[GGA-PBEsol] Ca2CuO3 (space group Immm), Hf incorporated on the Ca sublattice, sublattice concentration 1/10: DOS within ~0.4 eV of EF = 0.217 states/eV per atom
[GGA-PBEsol] GaAl2B3N6 (space group Pm), neutral B-on-Al antisite (site 1 of 2), 24-atom cell, from the pure elements: defect formation enthalpy ΔHf = 0.82 eV
[GGA-PBEsol] RuNiSi (space group P3m1), Zn incorporated on the Ni sublattice (next to 3 Ni, 6 Ru and 5 Si), sublattice concentration 1/12: DOS within ~0.4 eV of EF = 0.597 states/eV per atom
[r²SCAN] HgZnS2 (space group Pna2_1), As incorporated on the S sublattice (site 1 of 2), sublattice concentration 1/16: a-axis length = 6.878 Å, unit-cell parameter b = 7.997 Å, cell length c = 6.598 Å, average distance from the dopant site to its 4 nearest neighbors = 2.471 Å, relative change in volume per atom = 0.728 %